First-principles data

hexagonal La2O3 (space group P-3m1), Zr on La's site next to interstitial H, charge +1, spin 1/2, about C1 symmetry, nucleus: H with 1 O at 1.02 Å, 1 Zr at 2.42 Å and 3 La at 2.69 to 2.91 Å, part of the defect and with the most spin by PBEsol on HSE06 geometries (remark: this charge is never the stable one) -> isotropic ¹H HFCC a_iso 27.9 MHz, axial component b of the ¹H hyperfine tensor (with A∥ = a + 2b) 23.7 MHz, integrated spin magnetization in the atom's Voronoi volume 0.315 electrons
theta-aluminum oxide, H interstitial adjacent to Hf replacing Al, charge -1, spin 1/2, on the Al site with 6 O at a mean 1.93 Å, about Cs symmetry, nucleus: H with 2 Al at 1.77 Å and 1 Hf at 1.96 Å, part of the defect, 1.96 Å from the atom with the most spin by DD-PBE0 on HSE06 geometries -> isotropic ¹H HFCC a_iso -26.2 MHz, axial component b of the ¹H hyperfine tensor (with A∥ = a + 2b) 7.94 MHz, integrated spin magnetization in the atom's Voronoi volume 0.109 electrons
hexagonal boron nitride, H interstitial adjacent to Si replacing B, at the measured lattice, charge +1, spin 1/2, about Cs symmetry, nucleus: H with 1 N at 1.03 Å, part of the defect, 2.24 Å from the atom with the most spin by DD-PBE0 on HSE06 geometries (remark: this charge is never the stable one) -> isotropic ¹H HFCC a_iso 26.2 MHz, axial component b of the ¹H hyperfine tensor (with A∥ = a + 2b) 3.03 MHz, integrated spin magnetization in the atom's Voronoi volume 0.020 electrons
zircon-type hafnium silicate, H interstitial adjacent to antisite Si on the Hf sublattice, charge +2, spin 1/2, about C1 symmetry, nucleus: H with 1 O at 0.98 Å, part of the defect, 2.79 Å from the atom with the most spin by r2SCAN on HSE06 geometries -> isotropic ¹H HFCC a_iso 0.05 MHz, axial component b of the ¹H hyperfine tensor (with A∥ = a + 2b) 2.39 MHz, integrated spin magnetization in the atom's Voronoi volume -0.001 electrons
3C-silicon carbide, H interstitial adjacent to B replacing C, 3C polytype, charge +1, spin 1/2, about C2v symmetry, nucleus: H with 1 B at 1.18 Å and 2 Si at 1.72 Å, part of the defect, 1.18 Å from the atom with the most spin by HSE06 (remark: probably depends on the cell's size) -> isotropic ¹H HFCC a_iso -10.5 MHz, axial component b of the ¹H hyperfine tensor (with A∥ = a + 2b) -4.75 MHz, integrated spin magnetization in the atom's Voronoi volume 0.011 electrons, Ns↑ − Ns↓ in the atom's PAW sphere -0.003 electrons, net p-electron spin within the atom's projector augmented-wave sphere 0.001 electrons
rock-salt magnesium oxide, H interstitial adjacent to Al replacing Mg, charge +1, spin 1/2, about Cs symmetry, nucleus: H with 4 Mg at 1.84 to 1.91 Å and 4 O at 1.91 to 1.98 Å, part of the defect and with the most spin by DD-PBE0 on HSE06 geometries (remark: this charge is never the stable one) -> isotropic ¹H HFCC a_iso 1234 MHz, axial component b of the ¹H hyperfine tensor (with A∥ = a + 2b) 1.75 MHz, integrated spin magnetization in the atom's Voronoi volume 0.521 electrons
HZO (space group Pc), H interstitial adjacent to La replacing Zr, polar orthorhombic phase, Hf and Zr in alternate (001) planes, charge -1, spin 1/2, about C1 symmetry, nucleus: H with 1 O at 0.97 Å, 1 Hf at 2.36 Å, 1 Zr at 2.43 Å and 1 La at 2.94 Å, part of the defect, 2.43 Å from the atom with the most spin by DD-PBE0 on HSE06 geometries (remark: this charge is never the stable one) -> isotropic ¹H HFCC a_iso 4.72 MHz, axial component b of the ¹H hyperfine tensor (with A∥ = a + 2b) 2.37 MHz, integrated spin magnetization in the atom's Voronoi volume 0.006 electrons